Calculated properties

4H-SiC [P63mc], vacancy of Si next to interstitial O, on the quasi-cubic site of Si, net spin 1 μB at charge -1 and 0 μB at charge -2, in a metastable form at charge -1 by r2SCAN (remark: the same atoms are lower as another defect; such values missed their lab check) → relaxation energy (charge -1, from the geometry of charge -2) 0.33 eV, Huang Rhys factor (charge -1, from the geometry of charge -2) 4.7, effective phonon energy (charge -1, along the -1/-2 configuration coordinate) 61 meV, relaxation energy (charge -2, from the geometry of charge -1) 0.32 eV, Huang Rhys factor (charge -2, from the geometry of charge -1) 4.6, effective phonon energy (charge -2, along the -1/-2 configuration coordinate) 61 meV
gaseous LaCl3(PH3), name: trichloro(phosphine)lanthanum by binary-encounter-Bethe (BEB) theory on G0W0 levels//ωB97X-D3(BJ) (remark: not checked against measurements) → total electron-impact ionization cross section at 12 eV 0.720 Å², total electron-impact ionization cross section at 15 eV 4.22 Å², total electron-impact ionization cross section at 20 eV 9.42 Å², total electron-impact ionization cross section at 30 eV 15.9 Å², total electron-impact ionization cross section at 50 eV 20.6 Å², total electron-impact ionization cross section at 70 eV 21.1 Å²
PtCl₂(CO)···HF precursor complex on the gas-phase oxidative-addition pathway to PtHCl₂F(CO), spin singlet by PBE0-D3(BJ)//ωB97X-D3(BJ) (remark: not checked against measurements) → enthalpy at 298 K relative to the separated reactants -70.1 kJ/mol
a-SiO₂ on a-InGaZnO₄ (model 2), Ga atom (bonded to 4 O at 1.82 to 1.89 Å; 3.7 Å from the defect's centre; 1.5 Å into the amorphous InGaZnO4 from the interface) at C on O's site with added F (charge +5; 4.4 Å into the amorphous InGaZnO4 from the interface) in a stack by r2SCAN ΔSCF on HSE06 geometries (remark: atoms' shifts narrowly missed their lab check; one small model of the interface; includes a wider rearrangement of the stack; an unsure alignment; atoms move off their sites) → core-level Ga 2p binding-energy shift (relative to the mean line inside the amorphous InGaZnO4 without the defect) 1.49 eV